DFT results

[r2SCAN+rVV10] V2B3(010) on HfN(100): work of separation = 2.78 J/m2, shortest interatomic distance across the interface = 2.20 Å, contact potential difference Φ(film) − Φ(substrate) = 1.95 eV
[r²SCAN] Ru solute in Cu at 450 K: grain boundary segregation free energy = -0.175 eV, segregation energy at the most favorable site = -0.251 eV, change in crystal volume due to one solute atom = 3.06 Å3